{"compound": "Hf2Zr2TiN5", "space_group": "R-3m", "method": "GGA-PBEsol", "a-axis length [angstrom]": 3.160, "c-axis lattice parameter [angstrom]": 38.66, "calculated density [g/cc]": 9.795, "⟨d_NN⟩ [angstrom]": 2.219, "shortest center-to-vertex distance in the N coordination polyhedron [angstrom]": 2.180, "longest N–neighbour distance in the first coordination sphere [angstrom]": 2.293}
{"compound": "Ta2TiVC4", "space_group": "C2/m", "system": "+1.2% uniaxial strain along [010]", "method": "GGA-PBEsol", "a-axis length [angstrom]": 10.09, "lattice constant b [angstrom]": 3.114, "c-axis lattice parameter [angstrom]": 5.315, "calculated density [g/cc]": 10.27, "⟨d_NN⟩ [angstrom]": 2.150, "shortest center-to-vertex distance in the Ta coordination polyhedron [angstrom]": 2.184}